Computed values

## In3Ga3PSb5 (space group Pm), +1.6% uniaxial strain along [001]
r²SCAN results
energy relative to the unstrained cell: 2.063 meV/atom
uniaxial stress, positive in tension: 1.386 GPa

## CsInI3 (space group R-3), +0.75% biaxial strain in the (0001) plane
GGA-PBEsol results
energy relative to the unstrained cell: 0.337 meV/atom
mean in-plane stress, positive in tension: 0.195 GPa

## GeSe2Sn (space group R-3m, No. 166), uniaxially strained by +1% along [11-20]
GGA-PBEsol results
energy relative to the unstrained cell: 0.504 meV/atom
uniaxial stress, positive in tension: 0.725 GPa

## InGaSSe, sheet, +1.5% biaxial strain in its plane
PET-OMAD-S (machine-learned potential) results
energy relative to the unstrained cell: 2.717 meV/atom
mean in-plane stress, positive in tension: 0.573 N/m

## Al3As4In2P (space group Imm2, No. 44), (001) in-plane biaxial strain of +1%
GGA-PBEsol results
energy relative to the unstrained cell: 1.404 meV/atom
mean in-plane stress, positive in tension: 0.926 GPa

## S4Se2Sn3, 2D sheet, ε_biax = +1.5% in plane
PET-MAD-S 1.6 (machine-learned potential) results
energy relative to the unstrained cell: 5.138 meV/atom
mean in-plane stress, positive in tension: 1.327 N/m

## Ba2BiBr (space group R-3m), -2% biaxial strain in the (0001) plane
GGA-PBEsol results
energy relative to the unstrained cell: 4.013 meV/atom
mean in-plane stress, positive in tension: -0.764 GPa

## Ag3AuTi3 (space group Cmmm, No. 65), (010) in-plane biaxial strain of -2.4%
PET-OMat-S (machine-learned potential) results
energy relative to the unstrained cell: 9.856 meV/atom
mean in-plane stress, positive in tension: -3.579 GPa

## NbCoCu4 (space group F-43m), -1.5% biaxial strain in the (001) plane
r2SCAN+rVV10 results
energy relative to the unstrained cell: 6.213 meV/atom
mean in-plane stress, positive in tension: -5.607 GPa

## NbV5 (space group P-3m1, No. 164), uniaxially strained by -1% along [0001]
MACE-MPA-0 (machine-learned potential) results
energy relative to the unstrained cell: 0.252 meV/atom
uniaxial stress, positive in tension: -0.534 GPa

## Hf4N3 (space group R-3m, No. 166), (0001) in-plane biaxial strain of -3%
MACE-MPA-0 (machine-learned potential) results
energy relative to the unstrained cell: 32.92 meV/atom
mean in-plane stress, positive in tension: -13.75 GPa

## Xe (space group P63/mmc, No. 194), (0001) in-plane biaxial strain of -3.6%
LDA results
energy relative to the unstrained cell: 8.838 meV/atom
mean in-plane stress, positive in tension: -0.768 GPa

## Hg2Zn2S3Te (space group R3m), +0.5% biaxial strain in the (11-20) plane
GGA-PBEsol results
energy relative to the unstrained cell: 0.224 meV/atom
mean in-plane stress, positive in tension: 0.405 GPa

## AgPbSm (space group P63mc, No. 186), +2.25% shear deformation between [1-100] and [0001]
PET-OMat-S (machine-learned potential) results
energy relative to the unstrained cell: 1.672 meV/atom
shear stress: 0.903 GPa

## As2Ga3InSb2 (space group P3m1, No. 156), uniaxially strained by +3.6% along [1-100]
GGA-PBEsol results
energy relative to the unstrained cell: 7.772 meV/atom
uniaxial stress, positive in tension: 2.446 GPa

## Ag (space group Im-3m), +2.4% uniaxial strain along [001]
GGA-PBEsol results
remark: doubtful
energy relative to the unstrained cell: -3.491 meV/atom

## Ca3CuRh (space group P21/m, No. 11), (100) in-plane biaxial strain of -0.8%
GGA-PBEsol results
energy relative to the unstrained cell: 0.839 meV/atom
mean in-plane stress, positive in tension: -0.605 GPa

## Hf4S10Zr (space group C2/m, No. 12), +1.5% shear deformation between [010] and [001]
PET-OMat-S+D3(BJ) (machine-learned potential) results
energy relative to the unstrained cell: 0.738 meV/atom
shear stress: 0.733 GPa

## CdHg3S4 (space group R3m, No. 160), uniaxially strained by +1.2% along [11-20]
GAM results
energy relative to the unstrained cell: 0.436 meV/atom
uniaxial stress, positive in tension: 0.521 GPa

## delafossite CuInO2 (space group R-3m, No. 166), +3.38% shear deformation between [0001] and [11-20]
r2SCAN+rVV10 results
energy relative to the unstrained cell: 0.848 meV/atom
shear stress: 0.597 GPa

## K3TeO3F3 (space group R3), +3% biaxial strain in the (0001) plane, other dimensions held
GGA-PBEsol results
remark: doubtful: two programs disagree under PBEsol
energy relative to the unstrained cell: 7.065 meV/atom

## Ag6Au2Bi (space group Immm, No. 71), +1.5% shear deformation between [100] and [001]
GGA-PBEsol results
energy relative to the unstrained cell: 0.591 meV/atom
shear stress: 0.686 GPa

## AlCu2InO4 (space group P2/m, No. 10), (100) in-plane biaxial strain of +0.5%
SevenNet-l3i5 (machine-learned potential) results
energy relative to the unstrained cell: 0.394 meV/atom
mean in-plane stress, positive in tension: 1.052 GPa

## AsBiTl2 (space group I-42d, No. 122), (110) in-plane biaxial strain of +2.4%
PET-OMat-S (machine-learned potential) results
energy relative to the unstrained cell: 7.899 meV/atom
mean in-plane stress, positive in tension: 1.362 GPa

## Ag3Al2Co2 (space group C2/m, No. 12), (001) in-plane biaxial strain of -2.4%
MACE-MPA-0 (machine-learned potential) results
energy relative to the unstrained cell: 4.485 meV/atom
mean in-plane stress, positive in tension: -2.066 GPa

## CdCu2In2Se5 (space group Cm, No. 8), (001) in-plane biaxial strain of -1.6%
GGA-PBEsol results
energy relative to the unstrained cell: 2.682 meV/atom
mean in-plane stress, positive in tension: -1.092 GPa

## C15 Co2Nb, uniaxially strained by -3% along [001]
GGA-PBEsol results
energy relative to the unstrained cell: 10.32 meV/atom
uniaxial stress, positive in tension: -8.984 GPa

## As2MoTi (space group Pmc21, No. 26), uniaxially strained by +2% along [001]
PET-OMat-S (machine-learned potential) results
energy relative to the unstrained cell: 3.220 meV/atom
uniaxial stress, positive in tension: 2.994 GPa

## chalcopyrite As2SnZn (space group I-42d, No. 122), uniaxially strained by +0.8% along [110]
r²SCAN results
energy relative to the unstrained cell: 0.447 meV/atom
uniaxial stress, positive in tension: 0.740 GPa

## H2La2STe (space group P-3m1, No. 164), uniaxially strained by +3% along [1-100]
GGA-PBEsol results
energy relative to the unstrained cell: 6.500 meV/atom
uniaxial stress, positive in tension: 3.510 GPa

## GeSiTi (space group Fdd2, No. 43), uniaxially strained by +3% along [100]
GGA-PBEsol results
remark: doubtful
energy relative to the unstrained cell: 9.053 meV/atom

## Mg2Mn2S3Se (space group Cm, No. 8), uniaxially strained by +3% along [001]
SevenNet-0+D3(BJ) (machine-learned potential) results
energy relative to the unstrained cell: 3.714 meV/atom
uniaxial stress, positive in tension: 1.810 GPa